First-principles data

Q: What does r²SCAN give for ScHf₅N₅ in C2/m?
A: The number of electrons in occupied 3d states per Sc atom is 1.6, the centre of gravity of the occupied Sc 3d states with respect to the Fermi energy is -4.20 eV, the number of electrons in occupied 5d states per Hf atom is 2.5, the centre of gravity of the occupied Hf 5d states with respect to the Fermi energy is -3.61 eV, the number of electrons in occupied 2p states per N atom is 4.1 and the centre of gravity of the occupied N 2p states with respect to the Fermi energy is -5.35 eV.

Q: What does r²SCAN give for Ag₇InF₁₂ in R3̄?
A: The D(E_F) is 0.39 per eV per atom.

Q: What does r²SCAN give for Ir₃Si in I4/mcm?
A: The average volume per atom is 13.7 Å³/atom.

Task: estimate the r²SCAN result for LaPd₈Au₄ in I4/mmm.
Answer: average Bader volume per La atom 20.9 Å3, average Bader volume per Pd atom 17.1 Å3 and average Bader volume per Au atom 17.6 Å3

Q: What does r²SCAN give for Sr₂CuAg₃Sn₄ in P4̄m2?
A: The interband contribution to ε_2 at 0.5 eV is 47, the interband contribution to ε_2 at 0.75 eV is 28, the interband contribution to ε_2 at 1 eV is 29, the interband contribution to ε_2 at 1.25 eV is 17, the interband contribution to ε_2 at 1.5 eV is 9.9 and the interband contribution to ε_2 at 2 eV is 6.8.

Task: estimate the r²SCAN result for Nb₄ZnInC₂ in P6̄m2.
Answer: average Bader volume per Nb atom 14.2 Å3, average Bader volume per Zn atom 19.1 Å3, average Bader volume per In atom 23.0 Å3 and average Bader volume per C atom 11.3 Å3

Task: estimate the r2SCAN+U result for gammas-lithium iron silicate.
Answer: pressure coefficient of the band gap dE_g/dP 22.2 meV/GPa, theoretical volumetric deformation potential of the energy gap -1.98 eV, theoretical volume deformation potential of the minimum direct band gap -1.98 eV, logarithmic volume derivative of the magnetic moment 0.04 and incompressibility K 89.0 GPa

Task: estimate the r2SCAN+rVV10 result for NpSnCl6 in R-3.
Answer: saturation magnetisation μ_0M_s 0.15 T

Task: estimate the r2SCAN+U+rVV10 result for NiIBr₄ in C2/c.
Answer: magnetization M 0.17 μB/atom

Q: What does r2SCAN shifted to the HSE06 gap give for AuSbOS in P2₁?
A: The static refractive index n(0) is 2.44, the ε_inf is 5.94, the refractive index at 589 nm is 2.62, the long-wavelength refractive-index anisotropy is 0.140, the birefringence value (Δn) at λ = 589 nm is 0.187 and the Abbe coefficient is 8.8.

Q: What does r²SCAN give for YAg₂Zn₅ in Immm?
A: The avg. Bader charge (Y) is 1.70 e, the avg. Bader charge (Ag) is -0.70 e and the avg. Bader charge (Zn) is -0.06 e.

Q: What does r²SCAN give for La₂Pd₂Zn₁₅ in R3̄m?
A: The interband contribution to ε_2 at 3 eV is 9.9 and the interband contribution to ε_2 at 5 eV is 6.3.

Task: estimate the r2SCAN+rVV10 result for InGe2SbTe5 in P3m1.
Answer: ρ × λ (worst axis) 64.1 ×10⁻¹⁶ Ω m²

Task: estimate the r²SCAN result for LaCuGa₂Al in I4̄m2.
Answer: reflectance (λ = 450 nm) 52 %, reflectance (λ = 550 nm) 56 %, reflectance (λ = 633 nm) 52 % and reflectance (λ = 650 nm) 53 %

Task: estimate the r2SCAN+U result for CoAlIrO6 in P-31c.
Answer: theoretical band gap E_g 0.00 eV

Q: What does r2SCAN+rVV10 give for Rb₂Pa₂S₅ in Cmce?
A: The number of electrons in occupied 4p states per Rb atom is 6.0, the centroid of the occupied Rb 4p PDOS (E_VBM = 0) is -12.16 eV, the number of electrons in occupied 6d states per Pa atom is 2.5, the number of electrons in occupied 5f states per Pa atom is 1.7, the centroid of the occupied Pa 5f PDOS (E_VBM = 0) is -1.88 eV and the number of electrons in occupied 3p states per S atom is 4.6.